* ordered NiGe0.5Si0.5(100) surface (P21, monoclinic), 9.1 Å film: LDA work function 4.85 eV
* AsClGa2 (Pmn21, orthorhombic): MACE-MPA-0 (machine-learned potential) (remark: doubtful: it relaxed to a cell whose proportions differ from the given one's by over 8%) atomic volume 29.0 Å³/atom
* AlInO3 (C2/m, monoclinic): SevenNet-0+D3(BJ) (machine-learned potential) lowest zone-centre optic mode frequency (negative when imaginary) 73.08 1/cm
* Zr2GeSiO8 (P-4m2): HSE calculated largest gap near EF 6.267 eV, calculated HOMO-LUMO gap 6.267 eV
* C40 VSi2 (P6222), (0001) surface, 10.6 Å film: RPBE work function 3.85 eV; vs experiment: VSi2 (P6222): work function 3.2 eV (298 K)
* ordered MoS1.5Se0.5 (P-3m1, trigonal), neutral molybdenum interstitial, 36-atom cell, from the pure elements: PBE+D3(BJ) formation energy E_f 3.16 eV
* cubic aluminum arsenide(110) surface, 16.2 Å film: HSE06@PBE calculated band-gap energy 1.68 eV; vs experiment: bulk AlAs (zincblende, F-43m): band gap 2.15 eV (300 K, indirect)
* ordered Cs0.5K0.5 (Pm-3m, cubic): PET-OMAD-S (machine-learned potential) atomic volume 88.4 Å³/atom
* CN2Ta2W(010) surface (Amm2, orthorhombic), 18.4 Å film: GGA-PBE nearest-neighbor distance averaged over all atoms 2.053 angstrom, slab thickness between the outermost nuclei 17.27 angstrom, smallest interatomic separation 1.967 angstrom
* S5Ta2(010) surface (Pmmn, orthorhombic), 7.5 Å film: WC (remark: doubtful: it includes the strain energy of another functional's geometry) surface energy σ 0.66 J/m²
* ordered Cs0.25Rb0.75F (Pm-3m, cubic): HSE06@PBE calculated band-gap energy 7.24 eV
* MgO4SnZn (Pmc21, orthorhombic): r²SCAN electron band mass 0.25 mₑ
* Ga3AlP3Sb (Pmm2): GGA-PBEsol ρ_calc 4.242 g cm⁻³, nearest-neighbor distance averaged over all atoms 2.393 angstrom, lattice parameter a 3.968 angstrom, length of lattice vector b 7.948 angstrom, c 5.596 angstrom, mean P–neighbor distance (4 nearest neighbors) 2.383 angstrom
* ordered Sc0.5In0.5N(11-20) surface (R-3m, rhombohedral), 14.8 Å film: r2SCAN+D3(BJ) VBM depth below vacuum 4.29 eV
* Ga2In4S5Se, freestanding sheet: PET-MAD-S 1.6 (machine-learned potential) heat of formation -0.70 eV per atom
* AlGaIn2N4 (I-4, tetragonal), zinc at the gallium position, 1 in 4: MACE-MPA-0 (machine-learned potential) energy of substitution 1.60 eV
* ordered W0.5Mo0.5O3 (Amm2, orthorhombic), freestanding sheet, 2 layers: rev-vdW-DF2 (remark: doubtful) work function 8.14 eV
* Si3C2Ge (Imm2): SevenNet-l3i5 (machine-learned potential) heat of formation 0.08 eV per atom
* Ge2S8SiSn (C2, monoclinic): GGA-PBE mean Ge–neighbor distance (4 nearest neighbors) 2.259 angstrom, mean Sn–neighbor distance (4 nearest neighbors) 2.439 angstrom
* TaNbN2 (Pmm2): GGA-PBEsol B0 351 GPa
* AlB6Mg2 (Cmmm, orthorhombic): GGA-PBEsol atomic volume 9.1 Å³/atom
* AlB3Cr (Cm, monoclinic): GGA-PBEsol heat of formation -0.12 eV per atom
* AlCu(100) surface (C2/m, monoclinic), 12.9 Å film: LDA (remark: doubtful: it includes the strain energy of another functional's geometry) surface energy σ 1.19 J/m²
* Ga2TeSe (P-3m1), sheet, 2 layers: HSE06@PBE electron affinity χ 3.64 eV
* CsH2PO4 (P21/m): GGA-PBEsol mean high-frequency relative permittivity 2.452, n_avg (long-wavelength limit, mean over directions) 1.566; vs experiment: refractive index 1.524 (at 589 nm, greatest principal value, optical microscopy)
* wurtzite aluminum nitride(10-10) surface (P63mc, hexagonal), 13.5 Å film: HSE06@PBE calculated band-gap energy 4.02 eV; vs experiment: bulk AlN (2H, P63mc): band gap 6.2 eV (300 K)
* WSiC2 (R3m): optB88-vdW DOS near EF (about ±0.4 eV) 0.404 states/eV per atom
* AlO6PbScSn (R3, rhombohedral): SevenNet-0 (machine-learned potential) GH 58.26 GPa, aggregate Young's modulus Y (VRH) 152.7 GPa, C11 247.2 GPa, C12 112.9 GPa, C13 76.24 GPa, C33 199.8 GPa
* AlInS3 (R32, rhombohedral): r2SCAN+D3(BJ) atomic volume 19.4 Å³/atom
* thenardite (sodium sulfate) (Fddd, orthorhombic), (010) slab, 12.2 Å film: HSE06@PBE calculated band-gap energy 6.13 eV
* body-centered cubic potassium: GGA-PBE lattice parameter a 5.279 angstrom, ρ_calc 0.883 g cm⁻³, nearest-neighbor distance averaged over all atoms 4.571 angstrom, smallest interatomic separation 4.571 angstrom; vs experiment: a = 5.2 Å, density 0.86 g/cm³ (cubic, 293 K)
* calcium chloride, slab cut parallel to the (111) plane, about 8 Å thick, with Br for the outermost Cl: PBE+D3 calculated band-gap energy 4.97 eV